First-principles data

* Cu$_{2}$Nb (space group P6/mmm), (11$\bar{2}$0) surface plane, 10.6 Å film: r2SCAN+SOC work function 4.8 eV
* L12 TiCo3 (space group Pm-3m), Ga substituting for Co, 1 in 24: DFT-PBEsol (remark: doubtful) net spin moment of the cell 7.683 μB
* beta-MoSi2 (space group P6222), Mn substituting for Si, 1 in 18: Hartree-Fock (remark: doubtful: the moment doesn't fit the electron count, so bands are partly filled on this k-mesh) net spin moment of the cell 3.75 μB, largest spin moment on one atom 4.595 μB
* AlAsO$_{4}$ (aluminum orthoarsenate) (space group Cmmm), (100) surface plane, 15.0 Å film: DFT (r2SCAN) surface energy 2.6 J/m2
* BiFr$_{2}$F$_{6}$, slab cut parallel to the (10$\bar{1}$1) plane, about 8 Å thick (on the ordered crystal's own axes): DFT-PBEsol lattice constant a 6.578 Å, lattice constant b 15.32 Å, mean distance to the nearest neighbour 2.365 Å, height between the outermost atoms 6.468 Å
* Ta$_{2}$ScSr$_{3}$O$_{9}$ (space group P$\bar{3}$m1), K replacing Sr (site 2 of 2), 1 in 6: N12 density of states within about 0.4 eV of the Fermi level 0.153 states/eV per atom
* Al$_{3}$B$_{3}$As$_{4}$Sb$_{2}$ (space group P3m1), Te replacing As (site 2 of 4), 1 in 12: DFT (r2SCAN) lattice constant a 3.847 Å, lattice constant c 19.08 Å, mean distance from the doped site to its 4 nearest neighbours 2.645 Å, change in volume per atom 1.753 %
* Ca$_{2}$SnO$_{4}$ (dicalcium stannate) (space group Pbam), Na replacing Ca, 1 in 8: MS1 theoretical widest gap near the Fermi level 3.272 eV, theoretical gap between filled and empty levels 0.000 eV; vs experiment: undoped Ca2SnO4 (Pbam): band gap = 5.05 eV
* Al$_{4}$CoRh$_{3}$ (space group P4/mmm): DFT-PBEsol volume 13 Å³/atom
* Al$_{4}$Au$_{3}$Sr$_{2}$Sb (space group P$\bar{4}$m2), Zn replacing Au (4-fold site), 1 in 12: DFT (r2SCAN) density of states within about 0.4 eV of the Fermi level 0.394 states/eV per atom
* CoAgK$_{2}$H$_{6}$ (space group P$\bar{3}$m1), neutral K vacancy defect, 30-atom cell: DFT-PBEsol theoretical widest gap near the Fermi level 1.672 eV, theoretical gap between filled and empty levels 0.000 eV
* orthorhombic CaGe$_{2}$O$_{5}$, vanadium replacing Ge (6-fold site), 1 in 8: MGGAC net spin moment of the cell 1.008 μB, largest spin moment on one atom 1.004 μB
* Al$_{2}$CuCo$_{2}$IrMn$_{2}$ (space group P$\bar{4}$m2): TASK density of states within about 0.4 eV of the Fermi level 0.324 states/eV per atom, spin polarisation near the Fermi level 9.08 %, largest spin moment on one atom 3.795 μB
* SnZn$_{8}$Cu$_{4}$ (space group C2/m), neutral Zn vacancy defect (14-fold site), 26-atom cell: DFT (r2SCAN) mean outward shift of the defect site's first shell of neighbours -0.040 Å, largest shift of a host atom 0.602 Å
* Ga$_{2}$Rh$_{3}$Mn (space group P$\bar{3}$m1), (11$\bar{2}$0) surface plane, 8.5 Å film: DFT (r2SCAN) (remark: doubtful: it includes the strain energy of another functional's geometry) surface energy 1.8 J/m2
* Cu3Sn (space group I4/mmm), (100) surface, 5.7 Å film: hybrid DFT (HSE06) work function 4.5 eV
* NiAs-type aluminium arsenide (space group P6$_{3}$/mmc), N replacing As, 1 in 24: DFT (LDA) density of states within about 0.4 eV of the Fermi level 0.239 states/eV per atom
* AlCu$_{2}$AgSc$_{4}$ (space group R$\bar{3}$m): DFT (r2SCAN) density of states within about 0.4 eV of the Fermi level 0.719 states/eV per atom
* BiRb$_{2}$CsF$_{6}$ (space group R3), Sb replacing Bi, 1 in 4: hybrid DFT (HSE06) theoretical widest gap near the Fermi level 5.431 eV, theoretical gap between filled and empty levels 5.431 eV
* ordered Ge$_{0.1875}$Si$_{0.8125}$ (space group C2): hybrid DFT (HSE06) theoretical widest gap near the Fermi level 0.992 eV, theoretical gap between filled and empty levels 0.992 eV
* Sn$_{2}$Ti$_{2}$ZrS$_{10}$ (space group C2/m): HSE06+D3(BJ) theoretical smallest direct gap 1.543 eV, hole mass (harmonic mean over directions) 0.839 m_e
* InBN2 (space group I-42d), (110) surface, 4.8 Å film: DFT (LDA) theoretical smallest direct gap 0.775 eV
* A15 V$_{3}$Ge, Mg replacing Ge, 1 in 8: hybrid DFT (HSE06) substitution energy 3.7 eV
* Mn3B4 (space group Immm), (100) surface, 7.3 Å film: DFT-PBEsol mean distance to the nearest neighbour 1.888 Å, distance between the film's outermost nuclei 6.068 Å, shortest distance between two atoms 1.684 Å